Simulation summary

| Formula | Space group | System | Theory | Result |
|---|---|---|---|---|
| MnFe2Pd2Ni7 | P4mm | +1% biaxial strain in the (001) plane | PET-OMat-S (machine-learned potential) | atomic volume 12.1 Å^3/atom |
| vacancy-ordered double perovskite Cs2TeCl6 | - | (001) biaxial strain, ε = +1% | DFT-PBEsol | E(ε) − E(0) 0.194 meV atom⁻¹; mean in-plane normal stress in the tension-positive convention 0.168 GPa |